Simulation summary

gas-phase reaction Ta(N(CH3)2)5 + Si2H6 → TaH(N(CH3)2)4 + CH3N(CH3)SiH2SiH3 by transition-state theory with Eckart tunneling on ωB97M-V//ωB97X-D3(BJ) (remark: not checked against measurements) → log10 of the high-pressure-limit rate constant (cm³ molecule⁻¹ s⁻¹) at 100 °C -21.3, log10 of the high-pressure-limit rate constant (cm³ molecule⁻¹ s⁻¹) at 200 °C -20.1, log10 of the high-pressure-limit rate constant (cm³ molecule⁻¹ s⁻¹) at 300 °C -19.3, log10 of the high-pressure-limit rate constant (cm³ molecule⁻¹ s⁻¹) at 400 °C -18.8
protolytic elimination of CH4 from Pt(CH3)(OH)(CO)2 + H2O to form Pt(OH)2(CO)2 in the gas phase by transition-state theory with Eckart tunneling on r2SCAN-D4//ωB97X-D3(BJ) (remark: the same calculation in ωB97M-V missed its lab check on rates) → log10 of the high-pressure-limit rate constant (cm³ molecule⁻¹ s⁻¹) at 100 °C -37.6, log10 of the high-pressure-limit rate constant (cm³ molecule⁻¹ s⁻¹) at 200 °C -32.7, log10 of the high-pressure-limit rate constant (cm³ molecule⁻¹ s⁻¹) at 300 °C -29.4, log10 of the high-pressure-limit rate constant (cm³ molecule⁻¹ s⁻¹) at 400 °C -27.0
the gas-phase abstraction Hf(CH3O)4 + NH2 → Hf(CH3O)3(HCHO) + NH3 by transition-state theory with Eckart tunneling on ωB97M-V//ωB97X-D3(BJ) (remark: not checked against measurements; overstated, as the saddle lies below the reactants) → log10 of the high-pressure-limit rate constant (cm³ molecule⁻¹ s⁻¹) at 100 °C -12.0, log10 of the high-pressure-limit rate constant (cm³ molecule⁻¹ s⁻¹) at 200 °C -12.3, log10 of the high-pressure-limit rate constant (cm³ molecule⁻¹ s⁻¹) at 300 °C -12.4, log10 of the high-pressure-limit rate constant (cm³ molecule⁻¹ s⁻¹) at 400 °C -12.4
the gas-phase reaction Hf(MeCp)2(CH3)2 + cyclo[NHSiH2NHSiH2] → Hf(NHSiH2NHSiH2CH3)(MeCp)2(CH3), second reactant: a molecular model of a silazane ring of two Si; surface modeled: silicon nitride by transition-state theory with Eckart tunneling on PW6B95-D3(BJ)//ωB97X-D3(BJ) (remark: not checked against measurements; a structure keeps a stray imaginary mode) → log10 of the high-pressure-limit rate constant (cm³ molecule⁻¹ s⁻¹) at 100 °C -22.3, log10 of the high-pressure-limit rate constant (cm³ molecule⁻¹ s⁻¹) at 200 °C -21.3, log10 of the high-pressure-limit rate constant (cm³ molecule⁻¹ s⁻¹) at 300 °C -20.6, log10 of the high-pressure-limit rate constant (cm³ molecule⁻¹ s⁻¹) at 400 °C -20.1
gas-phase silylation reaction HfF4 + SiHCl3 → Hf(SiCl3)F3 + HF by transition-state theory with Eckart tunneling on ωB97M-V//ωB97X-D3(BJ) (remark: not checked against measurements) → log10 of the high-pressure-limit rate constant (cm³ molecule⁻¹ s⁻¹) at 100 °C -41.9, log10 of the high-pressure-limit rate constant (cm³ molecule⁻¹ s⁻¹) at 200 °C -36.1, log10 of the high-pressure-limit rate constant (cm³ molecule⁻¹ s⁻¹) at 300 °C -32.2, log10 of the high-pressure-limit rate constant (cm³ molecule⁻¹ s⁻¹) at 400 °C -29.5
gas-phase protonolysis RuOF4 + (CH3)3CNH2 → RuO((CH3)3CNH)F3 + HF by transition-state theory with Eckart tunneling on ωB97M-V//ωB97X-D3(BJ) (remark: this method missed its lab check on rates; overstated, as the saddle lies below the reactants) → log10 of the high-pressure-limit rate constant (cm³ molecule⁻¹ s⁻¹) at 100 °C -9.6, log10 of the high-pressure-limit rate constant (cm³ molecule⁻¹ s⁻¹) at 200 °C -10.1, log10 of the high-pressure-limit rate constant (cm³ molecule⁻¹ s⁻¹) at 300 °C -10.9, log10 of the high-pressure-limit rate constant (cm³ molecule⁻¹ s⁻¹) at 400 °C -11.5
gas-phase protolysis WH2Cp2 + (CH3)2NNH2 → WH(CH3N(CH3)NH)Cp2 + H2 by transition-state theory with Eckart tunneling on r2SCAN-D4//ωB97X-D3(BJ) (remark: the same calculation in ωB97M-V missed its lab check on rates) → log10 of the high-pressure-limit rate constant (cm³ molecule⁻¹ s⁻¹) at 100 °C -50.7, log10 of the high-pressure-limit rate constant (cm³ molecule⁻¹ s⁻¹) at 200 °C -43.2, log10 of the high-pressure-limit rate constant (cm³ molecule⁻¹ s⁻¹) at 300 °C -38.3, log10 of the high-pressure-limit rate constant (cm³ molecule⁻¹ s⁻¹) at 400 °C -34.8
gas-phase abstraction Sc(acac)3 + H → Sc(CH3C(O)CHC(CH2)O)(acac)2 + H2, acac: acetylacetonate by transition-state theory with Eckart tunneling on r2SCAN-D4//ωB97X-D3(BJ) (remark: not checked against measurements) → log10 of the high-pressure-limit rate constant (cm³ molecule⁻¹ s⁻¹) at 100 °C -10.3, log10 of the high-pressure-limit rate constant (cm³ molecule⁻¹ s⁻¹) at 200 °C -10.3, log10 of the high-pressure-limit rate constant (cm³ molecule⁻¹ s⁻¹) at 300 °C -10.2, log10 of the high-pressure-limit rate constant (cm³ molecule⁻¹ s⁻¹) at 400 °C -10.1